DFT results

DFT (r2SCAN) gives RbLuSe2 (R-3m) a ΔEf of -1.96 eV/atom.
DFT (r2SCAN) gives a neutral vacant chlorine site (Va_Cl) in KNaCl2 (R-3m) a vacancy formation energy of the most electronegative element of 4.92 eV and a change in total cell magnetization due to one vacancy of 1 μ_B.
DD-r2SCANH with spin-orbit coupling gives Ge8Se7S (P-1) a calculated band gap of 1.42 eV.
r2SCAN+rVV10 predicts that CeRuSn (C2/m) has a K0 of 93 GPa.
r2SCAN+U+rVV10 predicts that hexavanadium tridecaoxide (C2/m) has a density of 3.95 g/cm^3, an energy relative to competing phases of 6 meV per atom and a D(EF) of 0.09 per eV per atom. As measured, V6O13 (C2/m) has a density of 3.91 g/cm³.
r2SCAN+rVV10 gives CuMg2AlTe4 (Pmn21) a net magnetization of 0.00 μ_B/atom.
DFT (r2SCAN) gives the (001) face of BaLaO (P4/nmm) a surface energy of 0.39 J/m^2.
DFT (PBEsol) gives TaBe (Cmcm) a K0 of 195 GPa.
r2SCAN+rVV10 gives the (100) face of LuSb15Br48 (Cm) a surface energy of 0.16 J/m^2.
hybrid DFT (HSE06) gives barium magnesium niobium oxide (P63/mmc) a calculated smallest direct band-gap energy Eg,dir of 4.57 eV.
HSE06+D3 predicts that HoAu3(NO2)4(NO3)16 (P-1) (remark: 4f moments left out) has a net magnetization of 0.00 μ_B/atom.
derived from HSE06, and from the study of doping limits (r2SCAN+rVV10, against HSE06's band edges) predicts that Cu2ZnSiTe2Se2 (Fmm2) has a doping-limit window width of 0.48 eV.
DFT (r2SCAN) gives kappa-aluminum(III) oxide a shear modulus of 117 GPa and a Young's modulus of 298 GPa. Experiment gives Al2O3 (corundum, R-3c) a Young's modulus of 400 GPa (ceramic, sintered). Experiment gives Al2O3 (phase not stated) a shear modulus of 152 GPa (ceramic, 298 K, 99.5% purity).
DFT (r2SCAN) gives Cu16Hg7ReSi8Te24S8 (Cm) a ΔEf of -0.16 eV/atom.
r2SCAN+rVV10 gives the (100) face of B1 burnt lime a semilocal electron affinity χ = E_vac − EC of 0.26 eV and an ionization potential (semilocal DFT) of 4.42 eV. In experiments on CaO (Fm-3m), the electron affinity is 0.8 eV (approximate).
DFT (r2SCAN) gives fluorine at an interstitial site (F_i) in HfZr4O (C2/c) a binding energy (BE) of one additional F atom of 4.07 eV, a volume occupied by a single inserted F atom of 4.3 Å³ and a total magnetic moment of the cell with one extra F atom relative to the pristine cell of 0.00 μ_B.